Within PBEsol on r²SCAN+rVV10 geometries, a Pca2_1 HfO$_{2}$ (111) slab in vacuum (2 cation layers) (polar axis c, bare) (remark: not checked against measurements; includes the effect of the field from its faces' net charge) is found to have a surface excess energy per unit area relative to the parent crystal, averaged over both sides of 1.284 J m-2 and a ΔE vs. bulk monoclinic (P21/c) of 959.7 meV per cation.
Within one-shot HSE06 on r²SCAN+rVV10 orbitals and geometries, a free-standing (110) slab of tetragonal (P42/nmc) Hf$_{0.5}$Zr$_{0.5}$O$_{2}$ with 2 cation layers (indexed on a 3.6 × 3.6 × 5.2 Å cell, Hf and Zr in alternate planes, with 2 × (O replaced by 2 F) on each face per 26 Å² cell) (remark: not checked against measurements; the film left that phase as it relaxed, and what it became depends on the search) is found to have a slab excess energy over the bulk crystal and isolated HF and H$_{2}$O at 0 K, divided by the combined area of both faces of -1.515 J m-2 and an E$_{form}$ referenced to monoclinic P21/c bulk and free molecular HF and H$_{2}$O at 0 K of -1114.1 meV per cation.